DFT results

Compound & Space group & Case & Functional & Theoretical VBM–CBM gap [eV] \\
\hline
Ge$_3$SiC$_4$ & P$\bar{6}$m2, no. 187 & uniaxially strained by +2% along [11$\bar{2}$0] & rev-vdW-DF2 & 1.33 \\
Nb2MoReTe8 & P3m1 & - & MS0 & 0.00 \\
LuI$_3$O$_9$ & P2$_1$/c, no. 14 & with the lattice vectors of EuI$_3$O$_9$ & HSE06 hybrid DFT & 5.35 \\
Ni2Pd2Cu & Cmcm & - & HSEsol & 0.00 \\